DFT results

[GFN1-xTB (tight binding)] Co3NiSi8 (C2/m), (100) plane strained biaxially by +3%: energy relative to the unstrained cell = 16.80 meV/atom, mean in-plane stress, positive in tension = 6.077 GPa
[SevenNet-0 (machine-learned potential)] Sr2CrReO6 (Fm-3m), (111) plane strained biaxially by -2.4%: energy relative to the unstrained cell = 10.28 meV/atom, mean in-plane stress, positive in tension = -5.678 GPa
[non-SCC DFTB (tight binding)] orthorhombic tridymite (SiO2) (C2221), +4.5% strain applied along the [010] axis: energy relative to the unstrained cell = 7.897 meV/atom, uniaxial stress, positive in tension = 4.551 GPa
[SevenNet-l3i5 (machine-learned potential)] In5P4As (Imm2), +3% uniaxial strain along [010], other dimensions held: energy relative to the unstrained cell = 7.454 meV/atom, uniaxial stress, positive in tension = 2.847 GPa
[GFN1-xTB (tight binding)] InGa2N3 (Cm), -3% strain applied along the [010] axis: energy relative to the unstrained cell = 4.847 meV/atom, uniaxial stress, positive in tension = -3.722 GPa
[DFT-LDA] GaB3N2P2 (Imm2), (010) plane strained biaxially by -0.8%: energy relative to the unstrained cell = 1.895 meV/atom, mean in-plane stress, positive in tension = -2.769 GPa
[GGA-PBE] beta-Sn3N4, under uniaxial strain of +1.5% in the [0001] direction, other dimensions fixed: energy relative to the unstrained cell = 2.894 meV/atom, uniaxial stress, positive in tension = 3.491 GPa
[SevenNet-l3i5+D3(BJ) (machine-learned potential)] ScCdInO4 (R3m), (0001) plane strained biaxially by +2.4%: energy relative to the unstrained cell = 11.72 meV/atom, mean in-plane stress, positive in tension = 5.397 GPa